Simulation summary

Q: What does r²SCAN+rVV10 give for the etch step (*O)3SiF + CH3F(g) → (*O)2SiF2 + *OCH3 (CH3F breaking the Si-O back bond) on (101) surface of α-cristobalite SiO$_{2}$ with 4.9 fluorine atoms per square nanometer (supercell cross-section 1.63 nm²) (remark: this method missed its lab check on barriers)?
A: The activation energy from the adsorbed state is 2.70 eV, the energy of the transition state with respect to the infinitely separated reactants is 2.38 eV, the reverse barrier is 2.28 eV and the overall forward barrier (maximum energy rise between any two states in reaction order) is 2.70 eV.

Q: What does ωB97M-V//r²SCAN+rVV10 give for the etch step (*Si)2(*SiH)Si(OH) + HF(g) + H2O(g) → (*Si)2(*SiH)SiF + H2O(g) + H2O(g) (HF replacing OH, with H2O as the proton's relay) on OH,H-co-terminated Si(100)-(2×1), one OH and one H per dimer, with same-side placement of every OH in the row (1.18 nm^2 surface supercell) (remark: r2SCAN+rVV10 missed its lab check on barriers; a higher saddle may lie on the way)?
A: The activation energy from the adsorbed state is 0.78 eV, the E$_{TS}$ − E$_{separated}$ reactants is -0.59 eV, the energy barrier of the back reaction from the adsorbed products is 0.53 eV and the effective activation energy E$_{a}$,eff (largest uphill climb from any state to a later one, desorption included) is 1.04 eV.